Computed values

formula  system  theory  result
gaseous chlorodimethylaluminium (AlMe2Cl)  Al atom (bonded to 2 C and Cl), isolated molecule  r2SCAN+rVV10  bond length Al-C 1.94 Å; bond length Al-Cl 2.11 Å
CH3-functionalized α-cristobalite SiO2(101) with 4.9 Si–CH3 sites/nm²  Al atom (bonded to 2 C and Cl, and to O of the surface) of intact adsorbed AlMe2Cl, adsorbed at an areal density of 0.61/nm²  r2SCAN+rVV10  bond length Al-C 1.96 Å; bond length Al-Cl 2.15 Å; bond length Al-O (to the surface) 2.08 Å; height above the adsorbate-free surface's top heavy atom 0.5 Å